Calculations on the reaction MoHCp2* → MoH(Cp)* + (Cp)* on Mo/N-terminated β-Mo2N(001) with harmonic transition-state theory on RPBE//rev-vdW-DF2 (remark: no saddle, as the path falls straight to the products) yield a decadic logarithm of the forward rate coefficient in s⁻¹ at 200 °C of 13.0, a decadic logarithm of the forward rate coefficient in s⁻¹ at 300 °C of 13.0, a decadic logarithm of the forward rate coefficient in s⁻¹ at 400 °C of 13.0 and a log10 of the site-normalized backward rate constant in s⁻¹ at unit coverages, 300 °C of 8.2. With harmonic transition-state theory on optB88-vdW//rev-vdW-DF2, we obtain for the reaction RuHCl3* → RuCl3* + H* on Ru(0001) (remark: the same calculation in rev-vdW-DF2 missed its lab check on barriers) a decadic logarithm of the forward rate coefficient in s⁻¹ at 200 °C of 9.3, a decadic logarithm of the forward rate coefficient in s⁻¹ at 300 °C of 10.2, a decadic logarithm of the forward rate coefficient in s⁻¹ at 400 °C of 10.8 and a log10 of the site-normalized backward rate constant in s⁻¹ at unit coverages, 300 °C of 11.0. With harmonic transition-state theory on rev-vdW-DF2, we obtain for the reaction Me-amd* + O* → CH3NC(CH3)NCH2* + OH* on Ir(111) (Me-amd: N,N'-dimethylacetamidinate) (remark: this method missed its lab check on barriers) a 200 °C forward rate constant per site at unit coverages, log10(k/s⁻¹) of 0.3, a 300 °C forward rate constant per site at unit coverages, log10(k/s⁻¹) of 2.4, a 400 °C forward rate constant per site at unit coverages, log10(k/s⁻¹) of 3.9 and a log10 of the site-normalized backward rate constant in s⁻¹ at unit coverages, 300 °C of 1.4. Calculations on cyclo[C(CH)CCCHCH]* isomerization to CHCCHCHCC* over Si-terminated IrSi(011) (indexed with b < a < c) with harmonic transition-state theory on rev-vdW-DF2 (remark: this method missed its lab check on barriers; the barrier may be too low, as DFT didn't follow the whole path) yield a decadic logarithm of the forward rate coefficient in s⁻¹ at 200 °C of -6.8, a decadic logarithm of the forward rate coefficient in s⁻¹ at 300 °C of -3.2, a decadic logarithm of the forward rate coefficient in s⁻¹ at 400 °C of -0.7 and a 300 °C reverse rate constant, log10(k/s⁻¹) of 7.5.